DFT results

Al4In3P5As2 [Cm, #8], strained +2.4% in shear between [001] and [010]
functional: DFT-PBE
electron effective mass: 0.11 m_e